formula; symmetry; system; functional; density of states within about 0.2 eV of the Fermi level [states/eV per atom]
CdAsI; P2₁/m; +3% biaxial strain in the (001) plane, other dimensions held; rev-vdW-DF2; 0.218